DFT results

Formula	Symmetry	Case	Theory	Result
Rh2Sn3Pb	Fmm2, #42	-	r²SCAN	density 10.48 g cm⁻³; mean nearest-neighbour distance 2.806 angstrom; mean Sn–neighbor distance (15 nearest neighbors) 3.265 angstrom; mean Pb–neighbor distance (15 nearest neighbors) 3.273 angstrom
Te4Bi3AsCl4	Cm, #8	-	DD-r2SCANH	calculated band gap 1.62 eV
Hf2RuRh	P4/mmm	-	MACE-MPA-0 (machine-learned potential)	Voigt–Reuss–Hill shear modulus 54.75 GPa; Hill-averaged Young's modulus 148.3 GPa; C11 250.4 GPa; C12 140.6 GPa; C13 133.4 GPa; C33 214.7 GPa
ZrGa2-type TiAl2	-	-	DFT-LDA	density of electronic states g(E) within roughly 0.4 eV on either side of the Fermi level 0.494 states/eV per atom
V4MoPt5	P4/mmm	Au substituting for Pt (site 2 of 3), 20% Au	optB88-vdW	density of electronic states g(E) within roughly 0.4 eV on either side of the Fermi level 0.911 states/eV per atom
CuIn2AsSe2	I-4m2, #119	(100)-oriented surface, film thickness 6.3 Å	r²SCAN	E_surf 0.56 J/m^2
InNbO4	C2/m	Pb substituting for In, 1 in 6	GGA-PBEsol	cell spin magnetic moment 1 μ_B; largest on-site spin moment 0.170 μ_B
Sb2STe2	R-3m, #166	Ge substituting for Sb (Ge(Sb)), 1 out of 14	r2SCAN+D3(BJ)	unit-cell edge length a 4.127 angstrom; lattice parameter c 29.95 angstrom; average of the 6 shortest interatomic distances from the doping site 2.929 angstrom; per-atom volume change ΔV/V0 -1.106 %
Rh8Sn	I4/mmm, #139	(100)-oriented surface, film thickness 8.1 Å	DFT-LDA	work function φ 4.82 eV
Ta4W	I4/m, #87	(100)-oriented surface, film thickness 7.3 Å	r²SCAN	E_surf 3.16 J/m^2
Pd6BC	P312, #149	-	r²SCAN	polycrystalline transverse sound velocity 2.267 km/s; θD from the mean sound velocity 321.8 K
HP2-SiS2	P21/c, #14	Ir substituting for Si (Ir(Si)) (site 1 of 3), 1 out of 12	GGA-PBEsol	cell spin magnetic moment 1 μ_B; largest on-site spin moment 0.348 μ_B
ZrCoSi	Pnma, #62	Ta substituting for Zr (Ta(Zr)), 1 out of 8	HSE	density of electronic states g(E) within roughly 0.4 eV on either side of the Fermi level 0.432 states/eV per atom
TiMo2TaS8	P-6m2	-	rVV10	density of electronic states g(E) within roughly 0.4 eV on either side of the Fermi level 0.330 states/eV per atom
SrSn2As2	R-3m, #166	(11-20)-oriented surface, film thickness 6.3 Å	HSE	calculated minimum direct energy gap 1.214 eV
GaAl3P3As	P3m1	(11-20) surface, 3.9 Å film	HSE	mean nearest-neighbour distance 2.306 angstrom; geometric slab thickness excluding atomic radii 2.562 angstrom; separation of the closest pair of atoms 2.287 angstrom